First-principles data

Formula & Space group & System & Theory & Remark & Surface energy σ [J m⁻²] \\
\hline
Hg3Cd8TcTe8Se4 & Cm & (10-1) surface & r2SCAN+rVV10 & may be polar & 0.42 \\
(1 1 0) Pt$_{2}$Co$_{2}$Ca surface & I4/mmm & - & r2SCAN meta-GGA & - & 1.22 \\
Pd2Al & I4/mmm & (110) surface & r2SCAN meta-GGA & - & 1.53 \\
(0001) Sn$_{2}$Hf$_{3}$C$_{2}$ surface & P$\bar{3}$m1 & - & r2SCAN meta-GGA & - & 0.73 \\
rubidium tetrachlorozincate (Rb$_{2}$ZnCl$_{4}$) & Pnma & (0 0 1) surface plane & r2SCAN+rVV10 & - & 0.18 \\
LiCa2ICl4 & P-1 & (001) surface & r2SCAN+rVV10 & - & 0.09 \\
niobium tetratelluride (NbTe$_{4}$) & P4/mcc & (1 1 0) surface plane & r2SCAN+rVV10 & - & 0.32 \\
(1 0 2) TiInScO$_{5}$ surface & Pnma & - & r2SCAN meta-GGA & - & 0.97 \\
barium indium niobate (Ba$_{2}$InNbO$_{6}$) & Fm$\bar{3}$m & (1 0 0) surface plane & r2SCAN meta-GGA & - & 1.15 \\
(0 0 1) Sn$_{5}$Ca$_{2}$Te$_{8}$ surface & P4/mmm & - & r2SCAN+rVV10 & - & 0.28 \\
(1 $\bar{1}$ 0) Mg$_{2}$CaLi$_{4}$Ge$_{2}$N$_{6}$ surface & P$\bar{1}$ & - & r2SCAN meta-GGA & - & 1.13 \\
Ba2PdO2N & Immm & (001) surface & r2SCAN meta-GGA & - & 0.46 \\
(1 0 $\bar{2}$) TlGa$_{5}$O$_{6}$H$_{6}$F$_{12}$ surface & P$\bar{1}$ & - & r2SCAN meta-GGA & may be polar & 1.07 \\
copper gallium telluride (CuGaTe$_{2}$) & Pna2$_{1}$ & (1 1 0) surface plane & r2SCAN+rVV10 & may be polar & 0.52 \\
(1 1 1) RhPrGe$_{2}$ surface & Cmcm & - & r2SCAN meta-GGA & - & 1.28 \\
(1 1 0) pyrochlore neodymium zirconate surface & - & - & r2SCAN meta-GGA & - & 1.41 \\